First-principles data

According to r²SCAN, an O atom (bonded to 3 In and 1 Ga; 2.60 Å from the defect) at an O vacancy holding one H (charge -1; as H on metal; the missing O was bonded to 3 In and 1 Ga; nearest metals Ga at 1.7 Å, In at 1.9 Å, In at 2.4 Å, In at 2.5 Å and In at 3.6 Å) in amorphous In-Ga mixed oxide with a molar In-to-Ga ratio of 3:1 (remark: such values missed their lab check; a learned potential made the glass; it may ionize in a larger cell; metals trap two of the electrons, and in HSE06 such forms are almost never as stable as charge +1) has a quadrupole coupling C_Q of ¹⁷O of 1.85 MHz and a field-gradient asymmetry η of 0.88.
At the LAK on r2SCAN geometries level, an O atom (bonded to 2 Ga and 1 Zn at 1.85 to 2.00 Å) (the higher in coupling of 2 such) in amorphous Ga-Zn mixed oxide with a molar Ga-to-Zn ratio of 5:1 (no defects, quench #7) (remark: such values missed their lab check; a learned potential made the glass) shows a quadrupole coupling C_Q of ¹⁷O of 5.15 MHz.
According to r²SCAN, an O atom (bonded to 1 In and 2 Ga; 3.73 Å from the defect) at an O vacancy (charge 0; the missing O was bonded to 1 In, 1 Ga and 1 Zn; nearest metals In at 1.8 Å, Ga at 2.0 Å, Zn at 2.2 Å, In at 3.3 Å and In at 3.5 Å) in amorphous indium gallium zinc oxide with an atomic ratio of In:Ga:Zn = 2:3:1 (remark: such values missed their lab check; a learned potential made the glass; includes a lasting rearrangement of the glass) has a quadrupole coupling C_Q of ¹⁷O of 4.59 MHz and a field-gradient asymmetry η of 0.61.
At the r²SCAN level, an O atom (bonded to 2 Ga and 1 Zn; 1.64 Å from the defect) at interstitial H (charge +1; as a hydroxyl; nearest metals Zn at 2.3 Å, Zn at 2.4 Å, Ga at 2.5 Å, Zn at 2.6 Å and Ga at 2.7 Å) in amorphous indium gallium zinc oxide with an atomic ratio of In:Ga:Zn = 1:3:6 (remark: such values missed their lab check; a learned potential made the glass) shows a quadrupole coupling C_Q of ¹⁷O of 4.42 MHz and a field-gradient asymmetry η of 0.49.
According to HSE06 on r2SCAN geometries, an O atom (bonded to 3 Ga; 3.34 Å from the defect) at interstitial H (charge -1; as H on metal; nearest metals Ga at 1.6 Å, Zn at 2.5 Å, Zn at 3.0 Å, Zn at 3.1 Å and Zn at 3.2 Å) in amorphous Ga-Zn mixed oxide with a molar Ga-to-Zn ratio of 2:1 (remark: such values missed their lab check; a learned potential made the glass; usually not the lowest form at this charge) has a quadrupole coupling C_Q of ¹⁷O of 6.04 MHz.
At the r2SCAN with semicore states level, an O atom (bonded to 2 In and 2 Ga at 1.93 to 2.24 Å) in amorphous In-Ga mixed oxide with a molar In-to-Ga ratio of 1:5 (no defects, quench #8) (remark: such values missed their lab check; a learned potential made the glass) shows a quadrupole coupling C_Q of ¹⁷O of -1.94 MHz.
According to HSE06 on r2SCAN geometries, an O atom (bonded to 2 In and 1 Ga; 2.88 Å from the defect) at an O vacancy (charge 0; the missing O was bonded to 2 In and 1 Ga; nearest metals In at 1.6 Å, Ga at 1.8 Å, In at 2.7 Å, Ga at 3.0 Å and Ga at 3.3 Å) in amorphous In-Ga mixed oxide with a molar In-to-Ga ratio of 1:2 (remark: such values missed their lab check; a learned potential made the glass) has a quadrupole coupling C_Q of ¹⁷O of 6.08 MHz.
According to LAK on r2SCAN geometries, an O atom (bonded to 1 Ga and 2 Zn at 1.82 to 2.00 Å) in amorphous indium gallium zinc oxide with an atomic ratio of In:Ga:Zn = 2:1:2 (no defects, quench #5) (remark: such values missed their lab check; a learned potential made the glass) has a quadrupole coupling C_Q of ¹⁷O of -1.98 MHz.
According to LAK on r2SCAN geometries, an O atom (bonded to 3 In and 1 Zn; 3.86 Å from the defect) at an O vacancy with one H 3.8 Å away (charge -1; as H on metal; the missing O was bonded to 3 In and 1 Zn; the metals nearest to the vacant site are Zn at 1.8 Å, In at 1.8 Å, In at 2.2 Å, Zn at 2.9 Å and In at 3.2 Å) in amorphous In-Zn mixed oxide with a molar In-to-Zn ratio of 2:1 (remark: such values missed their lab check; a learned potential made the glass; it may ionize in a larger cell; metals trap two of the electrons, and in HSE06 such forms are almost never as stable as charge +1) has a quadrupole coupling C_Q of ¹⁷O of -1.13 MHz.
At the LAK on r2SCAN geometries level, an O atom (bonded to 1 In, 1 Ga and 2 Zn at 1.94 to 2.19 Å) in amorphous indium gallium zinc oxide with an atomic ratio of In:Ga:Zn = 1:3:2 (no defects, quench #6) (remark: such values missed their lab check; a learned potential made the glass) shows a quadrupole coupling C_Q of ¹⁷O of 1.66 MHz.
At the LAK on r2SCAN geometries level, an O atom (bonded to 3 In and 1 Zn; 3.85 Å from the defect) at interstitial H (charge -1; as H on metal; nearest metals In at 1.7 Å, In at 2.0 Å, In at 3.1 Å, In at 3.5 Å and Ga at 3.7 Å) in amorphous indium gallium zinc oxide with an atomic ratio of In:Ga:Zn = 10:1:1 (remark: such values missed their lab check; a learned potential made the glass; usually not the lowest form at this charge) shows a quadrupole coupling C_Q of ¹⁷O of 1.84 MHz.
At the HSE06 on r2SCAN geometries level, an O atom (neighbours Ga at 1.83 Å (which has 4 O), Ga at 1.88 Å (4 O), Ga at 2.02 Å (4 O); H at 2.23 Å; 2.1 Å from the defect) at an O vacancy holding one H (charge +1; as H on metal; the missing O was bonded to 3 Ga; nearest metals Ga at 1.7 Å, Ga at 1.9 Å, Ga at 2.3 Å, Ga at 3.0 Å and Ga at 3.7 Å) in amorphous Ga$_{2}$O$_{3}$ (remark: such values missed their lab check; a learned potential made the glass) shows a quadrupole coupling C_Q of ¹⁷O of 5.36 MHz and a field-gradient asymmetry η of 0.37.
According to r²SCAN, an O atom (bonded to 3 In; 3.21 Å from the defect) at an O vacancy (charge 0; the missing O was bonded to 3 In and 1 Zn; nearest metals In at 2.0 Å, In at 2.2 Å, In at 2.5 Å, Zn at 3.3 Å and In at 3.5 Å) in amorphous In-Zn mixed oxide with a molar In-to-Zn ratio of 5:1 (remark: such values missed their lab check; a learned potential made the glass; it may ionize in a larger cell) has a quadrupole coupling C_Q of ¹⁷O of 5.39 MHz and a field-gradient asymmetry η of 0.25.
According to HSE06 on r2SCAN geometries, an O atom (bonded to 1 In and 3 Zn; 2.59 Å from the defect) at interstitial H (charge -1; as H on metal; nearest metals Zn at 1.7 Å, In at 1.9 Å, In at 2.8 Å, Zn at 2.8 Å and Zn at 2.9 Å) in amorphous In-Zn mixed oxide with a molar In-to-Zn ratio of 1:5 (remark: such values missed their lab check; a learned potential made the glass; usually not the lowest form at this charge; the sign means little, as η is near 1) has a quadrupole coupling C_Q of ¹⁷O of -3.24 MHz.
At the r2SCAN with semicore states level, an O atom (bonded to 3 In and 1 Ga at 1.81 to 2.63 Å) in amorphous In-Ga mixed oxide with a molar In-to-Ga ratio of 2:1 (no defects, quench #3) (remark: such values missed their lab check; a learned potential made the glass) shows a quadrupole coupling C_Q of ¹⁷O of 3.12 MHz.
According to HSE06 on r2SCAN geometries, an O atom (bonded to 1 Ga and 3 Zn; 3.09 Å from the defect) at an O vacancy (charge 0; the missing O was bonded to 4 Zn; nearest metals Zn at 1.6 Å, Zn at 1.9 Å, Zn at 1.9 Å, Zn at 3.0 Å and In at 3.6 Å) in amorphous indium gallium zinc oxide with an atomic ratio of In:Ga:Zn = 1:1:4 (remark: such values missed their lab check; a learned potential made the glass) has a quadrupole coupling C_Q of ¹⁷O of 1.23 MHz.